Calculated properties

According to HSE06, an O atom (bonded to 2 Si at 1.60 to 1.61 Å with an angle of 150°; 3.1 Å from the defect's centre; 3.6 Å into the amorphous SiO2 from the interface at the Si face (0001) of 4H-SiC) at an O vacancy with added 2 H (charge 0; 1.0 Å into the amorphous SiO2 from the interface at the Si face (0001) of 4H-SiC) in a stack of SiO<sub>2</sub> on the (0001) and (000-1) surfaces of 4H-SiC (remark: one small model of the interface) has an IAO partial charge on O in the ground state of -0.93 e.
According to PBEsol, Hf<sub>0.5</sub>Zr<sub>0.5</sub>O<sub>2</sub>:Tm (Pca2₁, 12.5% cation-site substitution, 3.12% of O sites vacant for charge balance) (stress-free, one quasi-random Hf14Zr14Tm4O62 cell, single domain, axis 1 the long one and 3 along the polarization as counted from fluorite) (remark: not checked against measurements; functionals disagree widely) has a piezoelectric stress coefficient e<sub>33</sub> of -0.59 C/m2.